We ran transition-state theory on rev-vdW-DF2//r2SCAN+rVV10 on the reaction CCTBA → Co2(CO)6* + C6H10* (CCTBA = dicobalt hexacarbonyl tert-butylacetylene) at a full inhibitor layer of butanethiol (bound by BuSH → C4H9S* + ½ H2; 5.6 per nm²), less one molecule per cell, on bare TiN(100) surface (10 Pa gas pressure, 1.78 nm² cell) (remark: not checked against measurements; a surface atom is drawn up, over an unknown barrier; from a constrained structure, not a true saddle; its electronic state is in doubt; the inhibitors move aside, over an unknown barrier; the reference layer relaxed to a lower form; with estimated vibrations) and found that its log10 of the rate constant from the adsorbed state in s⁻¹ at 250 °C is -54.1.
When the reaction SiH3(NiPr2) → SiH3* + NiPr2* (SiH3(NiPr2) = (diisopropylamino)silane) at a full inhibitor layer of butanethiol (bound by BuSH → C4H9S* + ½ H2; 6.1 per nm²) on bare W(110) (1.48 nm² cell, gas at 10 Pa) is calculated with transition-state theory on rev-vdW-DF2//r2SCAN+rVV10 (remark: not checked against measurements; from a constrained structure, not a true saddle; the inhibitors move aside, over an unknown barrier; with estimated vibrations), the log10 of the rate constant from the adsorbed state in s⁻¹ at 250 °C is -55.9.
When the reaction [C4H12NSi]* + Mo(MeCp)(CO)2(NO) → [C4H12NSi]Mo(MeCp)(CO)(NO)* + CO (Mo(MeCp)(CO)2(NO) = dicarbonyl(methylcyclopentadienyl)(nitrosyl)molybdenum) at a full inhibitor layer of bis(dimethylamino)dimethylsilane (bound by SiMe2(NMe2)2 + H* → SiC4H12N* + C2H7N; 2.1 per nm²) on amorphous SiO2 with 4.1 OH per nm² (1.45 nm² cell, gas at 10 Pa) is calculated with transition-state theory on ωB97M-V//r2SCAN+rVV10 (remark: not checked against measurements; an unconfirmed saddle; one patch of a glass that a learned potential made; the slab has a lower form; with estimated vibrations), the log10 of the rate constant from the adsorbed state in s⁻¹ at 250 °C is -4.5.
When the reaction Si-H* + MoCl5 → Si-Cl* + MoHCl4 on Si(100)-(2×1), with one NH2 and one H on each dimer, and every NH2 on the same side of the row (1.18 nm² cell, gas at 10 Pa) is calculated with transition-state theory on HSE06-D3(BJ)//r2SCAN+rVV10 (remark: r2SCAN+rVV10 missed its lab check on sticking probabilities; includes a rearrangement of the surface; its electronic state is in doubt; the adsorbed molecule has a nearly broken bond; with estimated vibrations), the log10 of the rate constant from the adsorbed state in s⁻¹ at 250 °C is -9.6.
We ran transition-state theory on rev-vdW-DF2//r2SCAN+rVV10 on the reaction Ru(tmm)(CO)3 → Ru(tmm)(CO)2* + CO* (Ru(tmm)(CO)3 = tricarbonyl(trimethylenemethane)ruthenium) at a full inhibitor layer of methanesulfonic acid (bound by MeSO3H → CH3SO3* + ½ H2; 5.4 per nm²), less one molecule per cell, on clean (111) surface of copper (10 Pa gas pressure, 1.48 nm² cell) (remark: not checked against measurements; from a constrained structure, not a true saddle; the inhibitors move aside, over an unknown barrier; the reference layer relaxed to a lower form; with estimated vibrations) and found that its log10 of the rate constant from the adsorbed state in s⁻¹ at 250 °C is -8.6.
We ran transition-state theory on rev-vdW-DF2//r2SCAN+rVV10 on the reaction O-[C4H12NSi]* + Hf(NO3)4 → O-Hf(NO3)3* + [C4H12NSi]NO3 at a full inhibitor layer of bis(dimethylamino)dimethylsilane (bound by SiMe2(NMe2)2 + H* → SiC4H12N* + C2H7N; 1.7 per nm²) on amorphous HfO2 with 6.7 OH per nm² (1.19 nm² cell, gas at 10 Pa) (remark: not checked against measurements; an unconfirmed saddle; one patch of a glass that a learned potential made; with estimated vibrations) and found that its log10 of the rate constant from the adsorbed state in s⁻¹ at 250 °C is -8.2.
We ran transition-state theory on ωB97M-V//r2SCAN+rVV10 on the reaction O-H* + AlMe2(OiPr) → O-AlMe(OiPr)* + CH4 (AlMe2(OiPr) = isopropoxodimethylaluminium) at a full inhibitor layer of (dimethylamino)trimethylsilane (bound by SiMe3(NMe2) + H* → SiC3H9* + C2H7N; 2.7 per nm²) on amorphous Al2O3 with 7.2 OH/nm² (10 Pa gas pressure, 1.11 nm² cell) (remark: not checked against measurements; one patch of a glass that a learned potential made; the slab has a lower form; with estimated vibrations) and found that its log10 of the rate constant from the adsorbed state in s⁻¹ at 250 °C is -0.7.
When the reaction N-H* + Ru(dmbd)(CO)3 → N-Ru(CO)3(dmbd·H)* (Ru(dmbd)(CO)3 = tricarbonyl(2,3-dimethylbutadiene)ruthenium) on β-Si3N4(0001) with 6.0 Si-H and 6.0 NH per nm² (1.50 nm² cell, gas at 10 Pa) is calculated with transition-state theory on rev-vdW-DF2//r2SCAN+rVV10 (remark: this method missed its lab check on sticking probabilities; a lower path may exist; with estimated vibrations), the log10 of the rate constant from the adsorbed state in s⁻¹ at 250 °C is -16.7.
When the reaction [C4H9S]* + MoCl5 → Cl* + [C4H9S]MoCl4* at a full inhibitor layer of butanethiol (bound by BuSH → C4H9S* + ½ H2; 5.0 per nm²), less one molecule per cell, on Mo(110), with half a layer of O in threefold hollows (2×1) (1.82 nm² cell, gas at 10 Pa) is calculated with transition-state theory on rev-vdW-DF2//r2SCAN+rVV10 (remark: not checked against measurements; each molecule is taken to wait as the bound ion; from a constrained structure, not a true saddle; the adsorbed precursor is ionized, so this holds only at about one per cell; the reference layer relaxed to a lower form; the top may be a constrained point on the way into the layer; with estimated vibrations), the log10 of the rate constant from the adsorbed state in s⁻¹ at 400 °C is 9.2.
When the reaction SiH2(NEt2)2 → C8H21N2Si* + H* (by C-H scission; SiH2(NEt2)2 = bis(diethylamino)silane) at a full inhibitor layer of butanethiol (bound by BuSH → C4H9S* + ½ H2; 5.7 per nm²), less one molecule per cell, on clean (0001) surface of ruthenium (10 Pa gas pressure, 1.57 nm² cell) is calculated with transition-state theory on rev-vdW-DF2//r2SCAN+rVV10 (remark: not checked against measurements; an unconfirmed saddle; with estimated vibrations), the log10 of the rate constant from the adsorbed state in s⁻¹ at 250 °C is -0.6.
We ran transition-state theory on ωB97M-V//r2SCAN+rVV10 on the reaction O-H* + Ru(dmbd)(CO)3 → O-Ru(CO)3(dmbd·H)* (Ru(dmbd)(CO)3 = tricarbonyl(2,3-dimethylbutadiene)ruthenium) on hydroxylated (0001) surface of hexagonal La2O3 with 10.0 OH groups per nm² (10 Pa gas pressure, 1.20 nm² cell) (remark: r2SCAN+rVV10 missed its lab check on sticking probabilities; a lower path may exist; other bonds change too; the slab has a lower form; the surface has many forms, and lower ones may exist; with estimated vibrations) and found that its log10 of the rate constant from the adsorbed state in s⁻¹ at 250 °C is -7.0.
When the reaction Hf(NMe2)4 → C8H23HfN4* + H* (by C-H scission; Hf(NMe2)4 = tetrakis(dimethylamido)hafnium) at a full inhibitor layer of 3-hexyne (bound by hexyne → C6H9* + H*; 2.6 per nm²) on clean C54-TiSi2(001) surface (10 Pa gas pressure, 1.57 nm² cell) is calculated with transition-state theory on optB88-vdW//r2SCAN+rVV10 (remark: not checked against measurements; the slab has a lower form; with estimated vibrations), the log10 of the rate constant from the adsorbed state in s⁻¹ at 250 °C is -6.0 and the log10 of the reaction probability at 250 °C is -18.2.